Calculated properties

- Ca<sub>2</sub>MgCu<sub>4</sub> [I4/mcm, No. 140], Sc atom occupying a Mg lattice site, 1 out of 4: DFT (PBEsol) substitution energy -0.10 eV
- RhPtNiAl<sub>3</sub> [P4mm, No. 99]: DFT-LDA density of states within about 0.4 eV of the Fermi level 0.397 states/eV per atom
- CaAlSiO4F [C2/c], In substituting for Si, 1 in 4: DFT (PBEsol) computed widest gap near the Fermi level 4.285 eV, computed gap between filled and empty levels 0.000 eV
- kesterite copper zinc germanium sulfide, Pb$_{\mathrm{Zn}}$ center, 1 in 5: r²SCAN-L (remark: doubtful: it includes the strain energy of another functional's geometry) substitution energy 1.73 eV
- Ti3Se4 [C2/m], (110) surface, 6.7 Å film: DFT (r2SCAN) surface energy 0.77 J/m²
- CaIrGa<sub>3</sub> [I4mm, No. 107]: hybrid DFT (HSE06) (remark: doubtful: it includes the strain energy of another functional's geometry) energy of formation -0.54 eV per atom
- L12 NbCo<sub>3</sub>: DFT (r2SCAN) lattice constant a 3.601 Å, density 9.594 g/cm³, mean distance to the nearest neighbour 2.546 Å, mean distance from Nb to its 12 nearest neighbours 2.546 Å
- Y2AuZn3Ga4 [P-4m2], neutral C interstitial, 30-atom cell: DFT (PBEsol) density of states within about 0.4 eV of the Fermi level 0.324 states/eV per atom
- In2GaAlSb4 [P-4m2], Cd substituting for In (site 2 of 3), 1 in 8: TM (remark: doubtful) net spin moment of the cell 0.404 μB, largest spin moment on one atom 0.037 μB
- AlAs, Li atom occupying an Al lattice site, 1 out of 16: MACE-MPA-0 (machine-learned potential) substitution energy 1.23 eV
- Ag5Bi2O6 [P-31m], Cu substituting for Ag (3-fold site), 1 in 15: DFT (r2SCAN) density of states within about 0.4 eV of the Fermi level 0.258 states/eV per atom, spin polarisation near the Fermi level -26.79 %, net spin moment of the cell 2.825 μB, largest spin moment on one atom 0.468 μB
- Ba<sub>3</sub>CaO<sub>4</sub> [Pm-3m, No. 221]: hybrid DFT (HSE06) (remark: doubtful: the cell and its end members may not have kept one structure) energy of mixing from BaO and CaO in the Fm-3m structure 125.1 meV/atom
- Y2CuGa [Fm-3m], (110) surface, 12.3 Å film: hybrid DFT (HSE06) (remark: doubtful: it includes the strain energy of another functional's geometry) surface energy 1.17 J/m²
- AuCu<sub>3</sub>Sn<sub>4</sub> [P-3m1, No. 164], neutral vacant Cu site (site 3 of 4), supercell size: 48 atoms, reference: pure elements: DFT (r2SCAN) defect formation energy 0.35 eV
- (0 0 1)-oriented V<sub>5</sub>Ru<sub>2</sub> surface [C2/m, No. 12], t<sub>film</sub> = 13.1 Å: DFT (r2SCAN) work function 3.81 eV
- Pb<sub>4</sub>SnSe<sub>2</sub>STe<sub>2</sub> [Amm2, No. 38]: MACE-MPA-0 (machine-learned potential) energy of formation -0.45 eV per atom
- Ti3Nb2C2N3 [I4/mmm], O substituting for N (next to 2 Nb and 4 Ti), 1 in 15: vdW-DF2 (remark: doubtful: it includes the strain energy of another functional's geometry) substitution energy -2.44 eV
- (1 0 1)-oriented Hf<sub>4</sub>CuGa surface [P4/mcc, No. 124], t<sub>film</sub> = 8.1 Å: PET-OMat-S (machine-learned potential) surface energy 1.70 J/m²
- (0 0 1)-oriented SrPO<sub>3</sub>F surface [P2<sub>1</sub>/c, No. 14], t<sub>film</sub> = 3.4 Å: SevenNet-0 (machine-learned potential) surface energy 0.27 J/m²
- tetragonal Cs₂IrCl₄I₂ [I4/mmm, no. 139]: DFT (PBEsol) density of states within about 0.4 eV of the Fermi level 0.847 states/eV per atom, spin polarisation near the Fermi level -5.90 %, largest spin moment on one atom 0.176 μB
- Ta<sub>2</sub>AlC [R3m, No. 160], neutral Ta self-interstitial, supercell size: 28 atoms, reference: pure elements: DFT (PBEsol) (remark: doubtful: the cell, or its vacuum, may be too small for this result) defect formation energy 3.17 eV
- (1 0 0)-oriented β-BiF<sub>3</sub> surface, t<sub>film</sub> = 16.3 Å: hybrid DFT (HSE06) surface energy 0.44 J/m²
- (1 1 0)-oriented L10 TaIr surface, t<sub>film</sub> = 10.1 Å: hybrid DFT (HSE06) (remark: doubtful: it includes the strain energy of another functional's geometry) surface energy 3.35 J/m²
- Co<sub>2</sub>ZrGe<sub>2</sub> [I4/mmm, No. 139]: MACE-MPA-0 (machine-learned potential) elastic constant C44 84.95 GPa, Poisson's ratio (Hill average) 0.318, longitudinal speed of sound in a polycrystal 5.857 km/s, transverse speed of sound in a polycrystal 3.026 km/s, elastic Debye temperature 412.1 K